SrMgC₂O₆ in R3̄ was studied in HSE06, where its calculated direct band gap equals 7.27 eV and its calculated energy gap including spin-orbit interaction equals 7.06 eV.
HfSeS in P3m1 was studied in r2SCAN+rVV10, where its total magnetic moment per atom equals 0.00 μ_B/atom.
Sc₄AsS₄ in I4/m was studied in r2SCAN, where its V/N equals 20.2 Å³ per atom.
Within r2SCAN, Er₄NaGe₄ in Pnma is found to have a bulk modulus K of 76 GPa.
antifluorite Mg2Sn in Fm-3m (gap: G0W0, wavelength: 365, period: 100, width: 30, height: 150) was studied in Meep, on r2SCAN with the gap of G₀W₀@r2SCAN, where its extinction ratio of the wire grid at 365 nm equals 38.2 dB and its transmission of the wire grid at 365 nm equals 72 %.
WHf in Pm3̄m was studied in r2SCAN, where its total magnetic moment per atom equals 0.00 μ_B/atom.
Ga₂SiS in I4̄2d was studied in HSE06 with spin-orbit coupling where it matters, at 300 K, where its conduction-band DOS effective mass from HSE06 equals 1.13 mₑ.
Within the Bethe-Salpeter equation for an X-ray absorption spectrum (on r2SCAN's bands), Mg3ZnO4 in Pmn21 (remark: at one of O's 3 sites) is found to have a BSE absorption cross-section at the first O K-edge peak of 1.82 Mb.
SmMoO4Cl in C2/m was studied in r2SCAN, where its V/N equals 18.1 Å³ per atom.
Within HSE06, Ca(N₃)₂ (calcium diazide) in Fddd (temperature: 300) is found to have a largest eigenvalue of the κ_l tensor at 300 K (HSE06 + BTE) of 2.56 W/m-K, a HSE06-BTE average κ_lat at 300 K with no isotope scattering of 2.16 W/m-K, a four-phonon scattering fraction for heat-carrying phonons at 300 K (BTE, HSE06) of 28.0 %, a mean free path above which phonons carry half of the heat at 300 K (Boltzmann transport, HSE06) of 4.9 nm, a κ_L along a at 300 K (HSE06, BTE) of 2.56 W/m-K and a κ_lat along the b axis at 300 K from the phonon Boltzmann equation in HSE06 of 2.44 W/m-K.
Within r2SCAN, Ag₄SrSi₂ in Cmmm is found to have a color coordinate difference a* − b* of -2.2.
Ta₃TiB₄ in Pmm2 was studied in r2SCAN, for the best-conducting or the mean polarisation (remark: above a zero of ε1 at 2.22 eV that is too damped to count), where its lowest plasmon energy (best-conducting or mean polarization) equals 22.63 eV.